We ran r²SCAN+rVV10 on SiH2 on the (101) face of low-cristobalite SiO2 bearing 4.9 single silanol groups per nm² (associative (non-dissociative) adsorption at 0.61 nm⁻²) (remark: at best metastable, as a reacted form is lower in r2SCAN+rVV10) and found that its deformation energy of the surface is 0.43 eV, its deformation energy of the adsorbate is 0.04 eV, its interaction energy of the deformed adsorbate and surface is -1.73 eV, its nonlocal dispersion term of the adsorption energy is -0.13 eV, its zero-point energy change on adsorption is 0.14 eV and its highest harmonic wavenumber of the adsorbate is 2105 cm-1. We ran r²SCAN+rVV10 on hexafluoroacetylacetone (enol) adsorbed on bare monoclinic HfO2(-111) (associative (non-dissociative) adsorption at 0.76 nm⁻²) (remark: at best metastable, as a reacted form is lower in r2SCAN+rVV10) and found that its deformation energy of the surface is 1.76 eV, its deformation energy of the adsorbate is 3.13 eV, its interaction energy of the deformed adsorbate and surface is -7.45 eV and its nonlocal dispersion term of the adsorption energy is -0.71 eV. When H2/Si(100)-(2×1) with NH2 and H on opposite ends of each dimer and every NH2 on the same side of the row (associative (non-dissociative) adsorption at 0.85 nm⁻²) is calculated with r²SCAN+rVV10, the deformation energy of the surface is 0.00 eV, the deformation energy of the adsorbate is 0.00 eV, the interaction energy of the deformed adsorbate and surface is -0.06 eV, the nonlocal dispersion term of the adsorption energy is -0.03 eV, the zero-point energy change on adsorption is 0.06 eV and the highest harmonic wavenumber of the adsorbate is 4356 cm-1. When TiCl4-adsorbed fluorinated α-Al2O3(0001) slab with 5.1 terminal and 5.1 bridging F per nm² (associative (non-dissociative) adsorption at 0.73 nm⁻²) is calculated with r²SCAN+rVV10, the deformation energy of the surface is 1.51 eV, the deformation energy of the adsorbate is 1.15 eV, the interaction energy of the deformed adsorbate and surface is -3.53 eV, the nonlocal dispersion term of the adsorption energy is -0.36 eV, the zero-point energy change on adsorption is 0.03 eV and the highest harmonic wavenumber of the adsorbate is 526 cm-1.